| Compound | Space group | System | Method | Calculated E<sub>g</sub>^dir [eV] |
|---|---|---|---|---|
| KAgF<sub>2</sub> | No. 194 | +3% (11-20) biaxial strain | r2SCAN+D3(BJ) | 2.469 |
| Hf<sub>2</sub>ZrS<sub>2</sub>Se<sub>4</sub> | No. 12 | - | TASK | 1.524 |